NaSr2ScSe4 in Cmmm, No. 65; r2SCAN meta-GGA; E_compound − E_competing phases 65 meV per atom
La2TaReN6 in R3, No. 146; r2SCAN+rVV10; E_compound − E_competing phases -23 meV per atom
Fe3V3O10 in P-1, No. 2; r2SCAN+U; E_compound − E_competing phases 19 meV per atom
HgAu2Se2 in C2/m, No. 12; r2SCAN+rVV10; E_compound − E_competing phases 37 meV per atom
TlS in C2, No. 5; r2SCAN+rVV10; E_compound − E_competing phases 43 meV per atom
BaLaDyMgS5 in Cmc21, No. 36; DFT (PBE); E_compound − E_competing phases 18 meV per atom
LiBO2 in Cc; r2SCAN meta-GGA; E_compound − E_competing phases -25 meV per atom
Ca(BH4)2 in C2, No. 5; r2SCAN meta-GGA; E_compound − E_competing phases 24 meV per atom
BaSr3Nb2Mo2O12 in P-4; r2SCAN meta-GGA; E_compound − E_competing phases 8 meV per atom
Ba3Sb2 in P-3m1, No. 164; DFT (PBE); E_compound − E_competing phases 21 meV per atom
Ba3Sr4V2O11 in I4/mmm, No. 139; r2SCAN+U+rVV10; E_compound − E_competing phases 32 meV per atom
MgAl6P6Te in P63, No. 173; r2SCAN meta-GGA; E_compound − E_competing phases 74 meV per atom
LiSi4C2N3 in Cmc21, No. 36; r2SCAN meta-GGA; E_compound − E_competing phases 100 meV per atom; cohesive energy (E_coh) 5.80 eV atom⁻¹
SrMn2O4 in Ama2; r2SCAN+U+rVV10; E_compound − E_competing phases 37 meV per atom
La2SeS2 in Pnma, No. 62; HSE06 hybrid DFT; E_compound − E_competing phases 28 meV per atom
Ag5Fe3Al2S10 in Pm, No. 6; r2SCAN meta-GGA; E_compound − E_competing phases 23 meV per atom